{"formula": "Mg2GaAsN4", "sg": "Pmn21", "xc": "r²SCAN", "density [g/cm^3]": 4.40, "energy above the convex hull of competing phases [meV atom⁻¹]": 14, "cohesive energy [eV per atom]": 4.18}
{"formula": "LiNb2O5", "sg": "Cmcm", "xc": "HSE", "calculated Eg (direct) [eV]": 0.72, "density [g/cm^3]": 4.54, "energy above the convex hull of competing phases [meV atom⁻¹]": 44}
{"formula": "ordered CuAlSe₀.₅S₁.₅", "sg": "C2", "case": "temperature: 900, bands: hse06, doping: 19", "xc": "Boltzmann transport at a constant relaxation time (r²SCAN's bands fitted to HSE06's, with spin-orbit coupling)", "thermoelectric power from the band structure alone for 10¹⁹ holes/cm³ at 900 K [μV/K]": 572, "hole inertial (conductivity) effective mass at 900 K for p = 10¹⁹ cm⁻³ [m_0]": 1.65, "Fermi surface complexity factor at a hole concentration of 10¹⁹ cm⁻³ and 900 K": 2.3, "p-type PF_max (900 K, τ = 10 fs) [μW/(cm K²)]": 62.6, "maximum p-type power factor along the best axis at 900 K (τ = 10 fs) [μW/(cm K²)]": 70.3, "ratio of the maximum p-type power factor along the best axis to the worst-axis power factor at the same carrier concentration and 900 K": 1.2}
{"formula": "AgGaTeSe", "sg": "Cc", "xc": "G0W0 from r²SCAN (with r²SCAN's spin-orbit coupling added)", "calculated G0W0+SOC direct–fundamental gap difference [eV]": 0.00}
{"formula": "ordered Mg₀.₇₅Hg₀.₂₅Te", "sg": "P4̄3m", "xc": "HSE", "a-axis lattice thermal conductivity at room temperature (BTE, HSE06) [W m-1 K-1]": 3.01, "HSE06-BTE κl ∥ b at room temperature [W m-1 K-1]": 3.01, "c-axis κl at room temperature obtained by solving the BTE at the HSE06 level [W m-1 K-1]": 3.01, "Λ50 at room temperature (phonon BTE, HSE06) [nm]": 48.9, "orientation-averaged phonon thermal conductivity at room temperature excluding phonon-isotope scattering (BTE with the HSE06 hybrid functional) [W m-1 K-1]": 3.07, "relative contribution of four-phonon processes to the scattering of heat-carrying modes at room temperature, from the Boltzmann transport equation with HSE06 [%]": 22.6}
{"formula": "Ti₄TaAl₃", "sg": "P4/mmm", "case": "temperature: 300", "xc": "PET-OMat, anharmonic (SCPH), static frequency at 300 K, on a structure that the potential relaxed and DFT didn't", "static frequency of the lowest-lying zone-centre optic mode at room temperature by SCPH with a machine-learning interatomic potential [cm-1]": 138}
{"formula": "anticotunnite Cs₂Se", "xc": "a photodiode's simulation (drift-diffusion, with HSE06's gap and AMSET on r²SCAN's bands)", "photodiode 3 dB bandwidth [GHz]": 1.65, "efficiency-bandwidth product [GHz]": 1.65, "saturation photocurrent density [A/cm²]": 141.3, "QE at 355 nm [%]": 100}
{"formula": "Ba4ZrO6", "sg": "R-3c", "case": "temperature: 300", "xc": "Boltzmann equation in the hybrid HSE06", "direction-averaged lattice thermal conductivity κ_lat at room temperature from the HSE06 phonon BTE [W m-1 K-1]": 1.79, "lattice thermal conductivity along the least conductive direction at room temperature (BTE, HSE06) [W m-1 K-1]": 1.49, "highest-to-lowest directional ratio of lattice thermal conductivity κl at room temperature obtained by solving the BTE with HSE06": 1.60, "average fractional linewidth Γ/ω at room temperature from the HSE06 phonon BTE [%]": 3.72, "ratio of coherences' conductivity κC to total lattice thermal conductivity at room temperature (Boltzmann equation, HSE06) [%]": 23.02}
{"formula": "Ti₄TaC₄", "sg": "C2/m", "case": "spin-orbit: if heavy", "xc": "the bands' velocities (r²SCAN, with PBEsol's spin-orbit correction)", "r2SCAN plasma energy including any spin-orbit correction [eV]": 3.19}
{"formula": "Sr₃Au₄Ge₄", "sg": "Immm", "xc": "r²SCAN", "density [g/cm^3]": 8.61, "energy above the convex hull of competing phases [meV atom⁻¹]": -4, "cohesive energy [eV per atom]": 3.78, "electronic density of states at the Fermi level N(EF) [per eV per atom]": 0.43}
{"formula": "LiY4Al3", "sg": "I4/mmm", "xc": "r²SCAN", "formation energy per atom [eV per atom]": -0.4}
{"formula": "La2Pd2In", "sg": "P4/mbm", "xc": "isotropic Eliashberg theory in r²SCAN", "r2SCAN superconducting transition temperature from isotropic Eliashberg theory [K]": 1.4}
{"formula": "Ba₄Cu₂O₇", "sg": "P2₁/c", "xc": "derived from AMSET without the carriers' screening of phonons (r²SCAN's bands fitted to HSE06's, with spin-orbit coupling), and from the phonons' Boltzmann equation (r²SCAN+U)", "dimensionless figure of merit at 600 K, optimized over hole concentration, with the phonon thermal conductivity scaled from 300 K": 0.047}
{"formula": "Ta₂Mo", "sg": "I4/mmm", "xc": "r²SCAN", "formation energy per atom [eV per atom]": -0.2}
{"formula": "(010)-oriented Y₃SiTe₂ surface", "sg": "Immm", "xc": "r²SCAN+rVV10", "surface energy σ [J/m²]": 0.7}
{"formula": "Cs₃ErS₃", "sg": "C2/m", "xc": "full matrix elements in PBEsol, on HSE06's bands", "hole mobility μh (full matrix elements) [cm²/Vs]": 0.7}
{"formula": "Li₄Sn₃V₅O₁₆", "sg": "P1", "xc": "r²SCAN", "site magnetic moment (max.) [Bohr magnetons]": 1.54, "μ_0M_s [T]": 0.00, "ferromagnetic stabilization energy relative to the lowest competing magnetic order [meV per magnetic atom]": -2}
{"formula": "Y₃Al₂", "sg": "P4₂/mnm", "xc": "r²SCAN", "modulus of elasticity in shear [GPa]": 41, "Young's modulus of elasticity [GPa]": 101}
{"formula": "(001)-oriented CaZrMn₄Si₄ surface", "sg": "P4/mmm", "xc": "r²SCAN", "surface energy σ [J/m²]": 1.5}
{"formula": "V₂SiC", "sg": "P6₃/mmc", "xc": "phonons alone in PBEsol, at 300 K", "300 K mean free path of conduction electrons [nm]": 6.2}
{"formula": "CsZnCl3", "sg": "C2/m", "xc": "r²SCAN+rVV10", "density [g/cm^3]": 3.39, "energy above the convex hull of competing phases [meV atom⁻¹]": 12, "cohesive energy [eV per atom]": 3.11}
{"formula": "CaGa₂S₄", "sg": "Cccm", "xc": "HSE", "calculated Eg (direct) [eV]": 3.92, "calculated SOC-corrected band gap [eV]": 3.78, "experiment": "CaGa2S4 (orthorhombic, Fddd): band gap 4.2 eV"}
{"formula": "InAlO3", "sg": "P63/mmc", "xc": "r²SCAN", "lattice thermal conductivity along the most conductive direction at room temperature (BTE, r2SCAN) [W m-1 K-1]": 30.20}
{"formula": "Nb5Te2", "sg": "I4/mmm", "case": "(001) surface", "xc": "r²SCAN+rVV10", "work function [eV]": 4.0}